According to r2SCAN+U, MnLi4GeO6 (C2, No. 5) has an effective mass of electrons along the crystallographic b axis of 4.8 m0, an electron m* at 9° relative to the a–b plane normal of 5.6 m0 and a me* at 9° from a of 19 m0. According to r2SCAN+rVV10, C9H11Br2NO5 (P-1, No. 2) has a conduction-band effective mass at 5° to the b direction of 4.9 m0 and an effective electron mass at 10° to the a* axis of 22 m0.